ordered In0.5Ga0.25Al0.25Sb0.25As0.75 [P1, triclinic] by PET-OMat-S+D3(BJ) (machine-learned potential) => longitudinal speed of sound in a polycrystal 4.277 km/s, transverse speed of sound in a polycrystal 2.351 km/s, elastic Debye temperature 260.2 K
Pt8NiAu [P4/m, tetragonal] by DFT (PBEsol) => formation energy 0.0 eV/atom
bismuth tungstate (Bi2WO6) [Aea2, orthorhombic], -2.25% strain along the [010] axis, no transverse cell relaxation by DFT (PBEsol) => energy relative to the unstrained cell 2.339 meV/atom, uniaxial stress, positive in tension -2.443 GPa
YScAs2 [R-3m] by DFT (r2SCAN) (remark: without LO-TO splitting) => highest zone-center phonon frequency 263 cm-1
In2GaNSb2 [P3m1, trigonal] by r2SCAN+SOC => formation energy 0.1 eV/atom
MoCu3 [P63/mmc, hexagonal] by AM05 => density of states within about 0.2 eV of the Fermi level 0.779 states/eV per atom
ordered HgSe0.75S0.25 [Amm2, orthorhombic], -3% [010] uniaxial strain by DFT (r2SCAN) => energy relative to the unstrained cell 2.933 meV/atom, uniaxial stress, positive in tension -0.992 GPa
ordered Ge0.4Sn0.6 [R3m, rhombohedral], +3% equibiaxial strain in (0001) by PET-OMAD-S (machine-learned potential) => volume 31 Å³/atom
Ta2VC [P63/mmc] by HLE17 => density of states within about 0.2 eV of the Fermi level 1.128 states/eV per atom
V6AlGa [Pm-3] by DFT (PBEsol) => theoretical band gap 0.0 eV
ordered GeS0.5Se0.25Te0.25 [Cm, monoclinic] by DFT (PBEsol) => volume 22 Å³/atom
YGa3N4 [Pmm2] by hybrid DFT (HSE06) => theoretical band gap 2.6 eV
Mg4Cd2TeSe5 [P1, triclinic] by revTPSS => mean electron effective mass 0.17 m_e
NbW3 [Immm, orthorhombic] by DFT (PBEsol) => volume 16 Å³/atom
Mo2WAl [Fm-3m], on the lattice of Ti2WAl by rev-vdW-DF2 => theoretical band gap 0.0 eV
Zn5Se4Te [I-4m2], -2% biaxial strain in the (100) plane by Stillinger-Weber (force field) (remark: without LO-TO splitting) => highest zone-center phonon frequency 340 cm-1